Computed values

| Crystal | Case | Functional | Remark | Al 2p3/2 core-level shift with respect to the substrate line [eV] | Initial-state term of ΔEB(Al 2p3/2) relative to the substrate line [eV] | Final-state contribution to the Al 2p3/2 core-level shift relative to the substrate peak [eV] |
|---|---|---|---|---|---|---|
| bare alpha-Al2O3 (0001) | surface Al atom (bonded to 5 O; 1.5 Å below the adsorbate-free surface's top heavy atom) beside intact adsorbed BCl3, coverage 0.73 per nm² | r2SCAN ΔSCF on r2SCAN+rVV10 geometries | its lab check passed, but had no case like this; at best metastable, as a reacted form is lower; a bond of the surface opens | 0.29 | 0.15 | 0.14 |